## W₄S₅Se₃ (Pm, No. 6), Pm order with 18% unlike pairs
GFN1-xTB (tight binding) results
energy relative to the Pm ordering with 25% unlike pairs: -1.462 meV atom⁻¹